[r2SCAN] intermetallic PtAl2 (Fm-3m, No. 225), fluorite structure, uniaxial compression along [111], other stress components relaxed (remark: past the first instability in r2SCAN): stiffness of the softest long-wavelength acoustic wave (at 8% compressive strain) = -2.1 GPa, stiffness of the softest long-wavelength acoustic wave (at 14% compressive strain) = -33.2 GPa, stiffness of the softest long-wavelength acoustic wave (at 22% compressive strain) = -64.0 GPa
[r2SCAN] barium fluoride BaF2 (Fm-3m, No. 225), fluorite structure, uniaxial tension along [100], all other stress components relaxed: stiffness of the softest long-wavelength acoustic wave (at 10% tensile strain) = 19.8 GPa, stiffness of the softest long-wavelength acoustic wave (at 15% tensile strain) = 13.6 GPa
[r2SCAN] molybdenum silicide Mo5Si3 (I4/mcm, No. 140), W5Si3 structure, sheared on the (010) plane in the [001] direction, all other stresses zero: stiffness of the softest long-wavelength acoustic wave (at 21% shear strain) = 11.8 GPa
[r2SCAN] indium nitride InN (P63mc, No. 186), wurtzite phase, under pure shear stress on the (0001) plane in the [1-100] direction: stiffness of the softest long-wavelength acoustic wave (at 28% shear strain) = 12.5 GPa
[r2SCAN] intermetallic NbAl3 (I4/mmm, No. 139), D0₂₂ type, tensile loading along [100] superimposed on 8 GPa hydrostatic pressure held fixed, remaining stresses relaxed, stress and strain referred to the pressurized reference state: stiffness of the softest long-wavelength acoustic wave (at 10% tensile strain) = 68.0 GPa, stiffness of the softest long-wavelength acoustic wave (at 12.5% tensile strain) = 48.9 GPa